At the r²SCAN level, KTlBaF6 (space group P-31c, trigonal) shows an electron density-of-states effective mass of 0.92 mₑ, an effective density of states at the conduction band edge at room temperature of 2.2e+19 cm⁻³, an energy offset of the second conduction band from the first of 0.44 eV, a valence-band hole effective mass of 4.8 mₑ, a m_h* (DOS) of 12 mₑ and a N_v at room temperature of 1e+21 cm⁻³. At the r2SCAN+U level, CoSb2O4 (space group P42/m) shows an electron density-of-states effective mass of 2.1 mₑ, an effective density of states at the conduction band edge at room temperature of 7.7e+19 cm⁻³, an E(next same-spin CB) − E(lowest CB) of 0.15 eV, a valence-band hole effective mass of 7.4 mₑ, a m_h* (DOS) of 10 mₑ and a N_v at room temperature of 8.1e+20 cm⁻³. According to r2SCAN+U+rVV10, KTiI3 (space group P1, triclinic) has an electron density-of-states effective mass of 11 mₑ, an effective density of states at the conduction band edge at room temperature of 8.6e+20 cm⁻³, an E(next same-spin CB) − E(lowest CB) of 0.38 eV, a separation between the spin-up and spin-down conduction band minima of 0.00 eV, a valence-band hole effective mass of 5.5 mₑ and a m_h* (DOS) of 5.8 mₑ. According to r²SCAN, Li4ZrS4 (space group C2/m) has an electron density-of-states effective mass of 2.6 mₑ, an effective density of states at the conduction band edge at room temperature of 1.1e+20 cm⁻³, an energy offset of the second conduction band from the first of 1.38 eV, a valence-band hole effective mass of 0.69 mₑ, a m_h* (DOS) of 1.1 mₑ and a N_v at room temperature of 2.8e+19 cm⁻³. At the r²SCAN level, NaPtPuO6 (space group P-31c, trigonal) shows an electron density-of-states effective mass of 8.4 mₑ, an effective density of states at the conduction band edge at room temperature of 6.2e+20 cm⁻³, an E(next same-spin CB) − E(lowest CB) of 0.00 eV, a separation between the spin-up and spin-down conduction band minima of 0.23 eV, a valence-band hole effective mass of 3.8 mₑ and a m_h* (DOS) of 6.6 mₑ. According to r2SCAN+U+rVV10, HgFeBr4 (space group P-42c, tetragonal) has an electron density-of-states effective mass of 0.35 mₑ, an effective density of states at the conduction band edge at room temperature of 5.3e+18 cm⁻³, an E(next same-spin CB) − E(lowest CB) of 0.87 eV, a valence-band hole effective mass of 2.0 mₑ, a m_h* (DOS) of 2.6 mₑ and a N_v at room temperature of 1.1e+20 cm⁻³. At the r2SCAN+U level, CsPbMoF6 (space group Imma, orthorhombic) shows an electron density-of-states effective mass of 0.61 mₑ, an effective density of states at the conduction band edge at room temperature of 1.2e+19 cm⁻³, an E(next same-spin CB) − E(lowest CB) of 0.80 eV, a separation between the spin-up and spin-down conduction band minima of 0.09 eV, a valence-band hole effective mass of 5.8 mₑ and a m_h* (DOS) of 2.4 mₑ. According to r²SCAN, OsSbSe (space group P21/c) has an electron density-of-states effective mass of 2.3 mₑ, an effective density of states at the conduction band edge at room temperature of 8.8e+19 cm⁻³, an energy offset of the second conduction band from the first of 0.20 eV, a valence-band hole effective mass of 1.0 mₑ, a m_h* (DOS) of 4.4 mₑ and a N_v at room temperature of 2.3e+20 cm⁻³. At the r²SCAN level, Sr3Sc2TeO9 (space group P-3m1) shows an electron density-of-states effective mass of 1.1 mₑ, an effective density of states at the conduction band edge at room temperature of 3.1e+19 cm⁻³, an energy offset of the second conduction band from the first of 0.71 eV, a valence-band hole effective mass of 1.6 mₑ, a m_h* (DOS) of 1.9 mₑ and a N_v at room temperature of 6.6e+19 cm⁻³. At the r2SCAN+rVV10 level, C4H9ClO2S (space group P21/c, monoclinic) shows an electron density-of-states effective mass of 4.9 mₑ, an effective density of states at the conduction band edge at room temperature of 2.7e+20 cm⁻³, an energy offset of the second conduction band from the first of 0.00 eV, a valence-band hole effective mass of 28 mₑ, a m_h* (DOS) of 21 mₑ and a N_v at room temperature of 2.5e+21 cm⁻³. At the r²SCAN level, Ag3ScCl6 (space group R-3, rhombohedral) shows an electron density-of-states effective mass of 8.0 mₑ, an effective density of states at the conduction band edge at room temperature of 5.7e+20 cm⁻³, an energy offset of the second conduction band from the first of 0.05 eV, a valence-band hole effective mass of 2.7 mₑ, a m_h* (DOS) of 7.7 mₑ and a N_v at room temperature of 5.4e+20 cm⁻³. According to r2SCAN+rVV10, C4H8AgBF4S2 (space group P-1, triclinic) has an electron density-of-states effective mass of 3.5 mₑ, an effective density of states at the conduction band edge at room temperature of 1.7e+20 cm⁻³, an energy offset of the second conduction band from the first of 0.85 eV, a valence-band hole effective mass of 3.7 mₑ, a m_h* (DOS) of 6.4 mₑ and a N_v at room temperature of 4.1e+20 cm⁻³.